Simulation summary

crystal	space group	method	density of states within about 0.4 eV of the Fermi level [states/eV per atom]
RuIrO4	#113	BLYP	0.529